DFT results

- Fe3Pt2Pd, film, in (101) orientation,, film thickness ca. 10 Å, Miller indices {301} referred to the underlying tetragonal lattice: LDA electronic DOS in a window of about ±0.2 eV centered on the Fermi energy 0.932 states/eV per atom, spin polarization around the Fermi energy -58.88 %, highest spin moment of any atom 2.929 Bohr magnetons
- LaGa2Ge2 (space group P-3m1), (11-20) slab, 6.6 Å thin film: HSE06 electronic DOS in a window of about ±0.2 eV centered on the Fermi energy 0.245 states/eV per atom
- MgCuP (space group P4/nmm): HSE06 calculated direct gap Eg,dir 1.165 eV
- Ga8P2As5Sb (space group Pm), Zn(Ga) center (site 5 of 8), substitution level 1/16: BEEF-vdW (remark: doubtful: it includes the strain energy of another functional's geometry) energy of substitution 0.46 eV
- Ta3Sn (space group Pm-3n), V substituting for Sn, 1 in 8: HSE06 electronic DOS in a window of about ±0.4 eV centered on the Fermi energy 0.723 states/eV per atom
- Rh3Pt12Cu (space group P4/mmm), Fe(Pt) center (site 3 of 5), x_Fe = 8.33%: PBEsol+SOC electronic DOS in a window of about ±0.4 eV centered on the Fermi energy 1.216 states/eV per atom, total spin moment per cell 4.177 Bohr magnetons, highest spin moment of any atom 3.067 Bohr magnetons, largest single-atom μ_orb (magnitude) 0.059 Bohr magnetons
- SrHfO3 (space group Cmcm), Gd(Sr) center (4-fold site), substitution level 1/8: r²SCAN (remark: doubtful) total spin moment per cell 6.749 Bohr magnetons, highest spin moment of any atom 6.689 Bohr magnetons
- MgAl2S4 (space group I-42m): HSE06 VRH shear modulus G 23.24 GPa, polycrystalline Young's modulus (Hill) 59.65 GPa, C11 69.87 GPa, C12 52.49 GPa, C13 27.99 GPa, C33 63.48 GPa
- LaAuZnAs2 (space group P3m1), In substituting for Zn, 1 in 9: HSEsol (remark: doubtful) electronic DOS in a window of about ±0.4 eV centered on the Fermi energy 0.164 states/eV per atom
- RbNa2H3 (space group Immm): PBEsol calculated Eg 2.93 eV
- InAlAsSb (space group Pmn2_1), (110) slab, 11.2 Å thin film: HSE06 conduction band minimum below the vacuum level 3.69 eV
- K2PtI2Br2 (space group Cmmm): PBEsol CBM effective mass 0.49 m_0
- ordered Mg0.5Zn0.5Se (space group Pmn2_1): PBEsol CBM effective mass 0.14 m_0
- Cs3AuGe4 (space group Pmmn), (001) slab, 12.2 Å thin film: HSE06 calculated direct gap Eg,dir 0.881 eV
- Mg2VI6 (space group P-31m): rVV10 bulk modulus B0 21 GPa
- Sr2SiS4 (space group P2_1/m), Se(S) center (site 2 of 3), substitution level 1/16: PBEsol energy of substitution 0.37 eV